Simulation summary

Task: estimate the r2SCAN+U result for brunogeierite (iron orthogermanate).
Answer: calculated smallest valence-to-conduction band separation at the same k-point 1.61 eV
In the lab, it shows an optical gap of 2.3 eV (spinel, single crystal, approximate, optical absorption edge).

Q: What does PBE give for NaAu3Si2 (space group P6/mmm)?
A: The V/N is 20 Å³ per atom.

Task: estimate the G0W0@r2SCAN result for cubic cesium tin tribromide (space group Pm$\bar{3}$m, #221) (start: r²SCAN).
Answer: minimum direct G0W0 band gap (r2SCAN starting point) 1.16 eV and lowest direct bandgap relative to the fundamental bandgap (one-shot GW from r2SCAN) 0.00 eV

Task: estimate the r²SCAN result for α-sodium metaaluminate (space group R$\bar{3}$m, #166).
Answer: crystallographic density D$_x$ 3.64 g/cm^3 and formation energy with respect to competing phases 25 meV per atom
In experiments on it, the density is 3.61 g/cm³ (α-NaFeO2 type, high-pressure form, synthesised at 110 kbar and 900 C).